r2SCAN+D3(BJ) predicts that S$_{3}$Se$_{2}$Sn$_{3}$Te [R3, rhombohedral] has a density ρ of 5.288 g/cm^3, an average distance from each atom to its closest neighbor of 2.649 Å, an a-axis length of 6.569 Å, a lattice constant c of 18.60 Å and an average distance from the Sn site to its 6 nearest neighbors of 2.683 Å.
r²SCAN predicts that WRuCoIr [Pmmm] has a density ρ of 16.67 g/cm^3, an average distance from each atom to its closest neighbor of 2.639 Å, an a-axis length of 3.710 Å, a b-axis lattice constant of 3.755 Å, a lattice constant c of 3.834 Å and an average distance from the Ir site to its 12 nearest neighbors of 2.663 Å.
r²SCAN predicts that In$_{4}$N$_{3}$Sb [R3m, rhombohedral] has a density ρ of 6.472 g/cm^3, an average distance from each atom to its closest neighbor of 2.244 Å, an a-axis length of 3.472 Å, a lattice constant c of 45.92 Å and an average distance from the N site to its 4 nearest neighbors of 2.153 Å.
r²SCAN predicts that Mn$_{2}$NbTi [P4/mmm, tetragonal] has a density ρ of 7.581 g/cm^3, an average distance from each atom to its closest neighbor of 2.610 Å, an a-axis length of 3.018 Å, a lattice constant c of 6.027 Å and an average distance from the Ti site to its 8 nearest neighbors of 2.608 Å.
r²SCAN gives CuP$_{2}$Te$_{2}$Tl$_{3}$ [P-4m2, tetragonal] a density ρ of 6.976 g/cm^3, an average distance from each atom to its closest neighbor of 2.610 Å, an a-axis length of 4.372 Å, a lattice constant c of 12.38 Å and an average distance from the Tl site to its 4 nearest neighbors of 2.721 Å.
PBEsol predicts that Cu$_{2}$La$_{2}$Sn [Cmmm, orthorhombic] has a density ρ of 7.500 g/cm^3, an average distance from each atom to its closest neighbor of 2.802 Å, an a-axis length of 4.423 Å, a b-axis lattice constant of 14.04 Å, a lattice constant c of 3.734 Å and an average distance from the La site to its 6 nearest neighbors of 3.056 Å.
r²SCAN gives P$_{4}$Pb$_{3}$ [P-43m, cubic] a density ρ of 6.403 g/cm^3, an average distance from each atom to its closest neighbor of 2.645 Å, an a-axis length of 5.782 Å and an average distance from the Pb site to its 4 nearest neighbors of 2.645 Å.
r²SCAN predicts that ordered In$_{0.25}$Al$_{0.75}$P [R3m, rhombohedral] has a density ρ of 3.047 g/cm^3, an average distance from each atom to its closest neighbor of 2.386 Å, an a-axis length of 3.946 Å, a lattice constant c of 38.75 Å and an average distance from the P site to its 4 nearest neighbors of 2.420 Å.